First-principles data

Crystal & Space group & System & Method & Total magnetic moment per cell [μ_B] & Largest atomic spin magnetic moment [μ_B] \\
\hline
NaIO3 & Pnma & neutral Na vacancy, 40-atom cell & TASK & 1 & 0.451 \\